Computed values

When Ca₃Hg₃As₂P (space group #189) is calculated with PET-OMAD-S (machine-learned potential) (remark: doubtful: the cell and its end members may not have kept one structure), the energy of mixing from CaHgAs and CaHgP in the P-62m structure is 0.096 meV/atom.
We ran DFT-PBEsol on Ca₃Hg₃AsP₂ (space group #174) (remark: doubtful: the cell and its end members may not have kept one structure) and found that its energy of mixing from CaHgAs and CaHgP in the P-62m structure is 0.927 meV/atom.